tetragonal SrPBr [No. 107] | PBEsol | density of states within about 0.2 eV of the Fermi level 0.186 states/eV per atom | mean Fermi velocity 2.612 10⁵ m/s
rhombohedral Al2AsSb [No. 160] | PET-OMat-S (machine-learned potential) | lowest optical phonon at the zone centre (negative if imaginary) 58.78 cm⁻¹